Calculated properties

With r2SCAN+rVV10, we obtain for an MFM capacitor at V = 0 (film: Pca21 Hf0.5Zr0.5O2 (001), both electrodes: Ti (0001)) (8 cation planes thick, ordered alloy, hcp Ti strained to fit the film, abrupt single-domain model, polarization counted from cubic fluorite, polarized from bottom to top, with one O moved from the film's outermost layer into the electrode at the top interface, one per 79 Å², neutral cell, planes counted from the interface that the polarization points away from) (remark: not checked against measurements; the film became distorted at an interface) a defect-induced band-edge shift in cation plane 7 (referenced to E_F) of 0.28 eV and a defect-induced band-edge shift in cation plane 8 (referenced to E_F) of 0.24 eV.